Simulation summary

Calculations on TiNb2CN2 (I4/mmm) with PET-MAD-S 1.6 (machine-learned potential) yield a ΔHf of -1.24 eV atom⁻¹.